First-principles data

Task: estimate the r2SCAN+U result for Co3 O12 Sc1 Sr6 in No. 1.
Answer: bulk-to-shear modulus ratio 1.94, speed of longitudinal sound waves 6.33 km/s, shear sound velocity 3.50 km/s, mean acoustic wave velocity 3.89 km/s, T_Debye 495 K and κ_min 1.4 W/m·K